Simulation summary

Formula, Symmetry, Case, Method, Remark, Result
K2Sn(OH)6, R-3, electrons, r2SCAN with spin–orbit coupling, -, thermoelectric power at 900 K and a carrier density of 1e+18 cm⁻³ -530 μV/K; thermoelectric power at 900 K and a carrier density of 1e+19 cm⁻³ -333 μV/K; thermoelectric power at 900 K and a carrier density of 1e+20 cm⁻³ -152 μV/K
alpha-copper(II) orthovanadate, P-1, absolute temperature 300 K, DFT-r2SCAN, -, median group velocity v_g of the heat carriers in the direction of maximum thermal conductivity 2.1 km s⁻¹; median lifetime of heat-carrying phonons along the direction of highest thermal conductivity 3.8 ps
SrLa3Mn3CrO12, R3, -, r2SCAN+U, -, formation energy from the elements -2.95 eV atom⁻¹
hexagonal Li4Ba, P63/mmc, -, DFT-r2SCAN, -, electron-phonon coupling parameter λ_ep 0.31; relative contribution of the three lowest phonon branches to λ 12 %; superconducting critical temperature T_c 0.00 K; T_c (anisotropic) 0.00 K; electronic specific heat coefficient γ including electron-phonon enhancement 9.1 mJ/(K² mol of formula units); sum of the spin-up and spin-down DOS at the Fermi energy 0.59 per eV per atom
tetragonal AgGeBO4, I-4, CB electrons, r2SCAN with spin–orbit coupling, -, thermoelectric power at 600 K and a carrier density of 1e+18 cm⁻³ -468 μV/K; thermoelectric power at 600 K and a carrier density of 1e+19 cm⁻³ -274 μV/K; thermoelectric power at 600 K and a carrier density of 1e+20 cm⁻³ -107 μV/K
orthorhombic CaGe2O5, Pbam, -, DFT-r2SCAN, -, average linear thermal expansion coefficient at 1000 K 9.3 ppm/K; average linear thermal expansion coefficient at 1300 K 9.5 ppm/K
tetragonal Zr3Pd4Sb4, I-42m, -, DFT-r2SCAN, -, largest linear electro-optic coefficient 1.14 pm/V; largest EO figure of merit n³r 80.8 pm/V; maximum electro-optic figure of merit n³r/ε (ε along the field) 4.04 pm/V
orthorhombic Hg2CdTeSe2, Cmc21, CB electrons, r2SCAN with spin–orbit coupling, "The undoped crystal's own electrons and holes change the coefficient by 10 μV/K or more up to 10¹⁸ per cm³ at 300 K, up to 10¹⁸ at 600 K and up to 10¹⁹ at 900 K, and the second set's often at heavier doping and lower temperature too. Those values hang on the gap, and on giving electrons and holes the same relaxation time. r2SCAN usually makes a gap too narrow. HSE06 gives these bands a gap of 0.29 eV", thermoelectric power at 600 K and a carrier density of 1e+18 cm⁻³ -88 μV/K; thermoelectric power at 600 K and a carrier density of 1e+19 cm⁻³ -78 μV/K
tetragonal Ag2CuSbSe4, I-42m, -, r2SCAN+rVV10, -, mean atomic volume 25.3 Å³ per atom
cubic ScCu4In, F-43m, CB electrons, r2SCAN with spin–orbit coupling, "The undoped crystal's own electrons and holes change the coefficient by 10 μV/K or more up to 10²⁰ per cm³ at 300 K, up to 10²⁰ at 600 K and up to 10²⁰ at 900 K, and the second set's often at heavier doping and lower temperature too. Those values, of which some even have their sign reversed, hang on the overlap, and on giving electrons and holes the same relaxation time. r2SCAN can close a real gap. HSE06 gives these bands no gap", thermoelectric power at 600 K and a carrier density of 1e+18 cm⁻³ 21 μV/K; thermoelectric power at 600 K and a carrier density of 1e+19 cm⁻³ 20 μV/K; thermoelectric power at 600 K and a carrier density of 1e+20 cm⁻³ 5 μV/K; thermoelectric power at 600 K and a carrier density of 1e+21 cm⁻³ -50 μV/K
Zr2Co, I4/mcm, -, DFT-r2SCAN, -, "u_rms,∥c(Zr, 298 K) 0.077 Å; square root of the mean-square displacement (MSD) of Zr along an axis normal to c at 298 K 0.088 Å; u_rms,∥c(Co, 298 K) 0.079 Å; square root of the mean-square displacement (MSD) of Co along an axis normal to c at 298 K 0.093 Å"
tetragonal Ba2CaIn2O6, I4/mmm, -, DFT-r2SCAN, without LO-TO splitting, maximum zone-center phonon frequency (no LO-TO splitting) 603 cm-1
cubic RhPS, P213, -, DFT-r2SCAN, -, P–S nearest-neighbor distance 2.15 Å; Rh–P nearest-neighbor distance 2.35 Å
rhombohedral MgCdO2, R-3m, absolute temperature 300 K, DFT-r2SCAN, -, median heat-carrier MFP 20 nm; median group velocity of heat-carrying phonons 3.1 km s⁻¹; median relaxation time τ of the heat carriers 6.4 ps
monoclinic LaY2In3Te6, C2/m, CB electrons, HSE06 with spin–orbit coupling, -, thermoelectric power at 900 K and a carrier density of 1e+18 cm⁻³ 59 μV/K; thermoelectric power at 900 K and a carrier density of 1e+19 cm⁻³ -61 μV/K; thermoelectric power at 900 K and a carrier density of 1e+20 cm⁻³ -286 μV/K; thermoelectric power at 900 K and a carrier density of 1e+21 cm⁻³ -126 μV/K
tetragonal CaZnAsF, P4/nmm, -, r2SCAN with spin–orbit coupling, -, undoped Seebeck coefficient α at 900 K (scattering rate ∝ DOS) -716 μV/K
orthorhombic ytterbium thioaluminate (YbAl2S4), Cccm, absolute temperature 300 K, DFT-r2SCAN, -, median group velocity v_g of the heat carriers in the most thermally resistive direction 1.7 km s⁻¹; median lifetime of heat-carrying phonons along the direction of lowest thermal conductivity 14 ps
rhombohedral ZnScGaO4, R3m, -, DFT-r2SCAN, -, highest LO frequency of the IR-active modes 696 cm-1
MgZnSnO4, Imma, electrons, r2SCAN with spin–orbit coupling, -, thermoelectric power at 600 K and a carrier density of 1e+18 cm⁻³ -421 μV/K; thermoelectric power at 600 K and a carrier density of 1e+19 cm⁻³ -229 μV/K; thermoelectric power at 600 K and a carrier density of 1e+20 cm⁻³ -79 μV/K
monoclinic InAl2P3, Cc, -, DFT-HSE06, -, optical dielectric constant 7.81; optical index n 2.79; n_max − n_min 0.020; sub-bandgap reflectance 0.224; electronic part of the polarisability (α_el) 22.0 Å³ per formula unit
tetragonal Co3Pd5, P4/mmm, -, DFT-r2SCAN, -, "dω/dP of the highest-frequency phonon 3.0 cm-1/GPa; Grüneisen parameter γ_i of the highest-wavenumber mode 2.21; lowest mode Grüneisen parameter γ_i, excluding modes below 50 cm-1 2.1; elastic bulk modulus 178 GPa"
copper metaborate CuB2O4, -, -, DFT-r2SCAN, -, root-mean-square displacement of Cu along one axis at 0 K 0.038 Å; root-mean-square displacement of B along one axis at 0 K 0.048 Å; root-mean-square displacement of O along one axis at 0 K 0.048 Å
MnCr2S4, C2/m, at 300 K, DFT-r2SCAN, -, lattice thermal conductivity κ_L in the a direction 4.1 W/(m·K); lattice thermal conductivity along [010] 8.7 W/(m·K); lattice thermal conductivity along the c axis 5.3 W/(m·K)
trigonal Mo2TeS3, P3m1, -, r2SCAN+rVV10 and r2SCAN, -, longitudinal piezoelectric e constant maximised over direction 0.28 C/m2; maximum longitudinal piezoelectric strain coefficient 5.6 pC/N; maximum piezoelectric strain constant in shear 4.5 pC/N; hydrostatic piezoelectric strain coefficient (magnitude) 5.4 pC/N; largest longitudinal piezoelectric voltage constant 90.7 mV m/N; maximum thickness-mode electromechanical coupling coefficient k_t² 2.5 %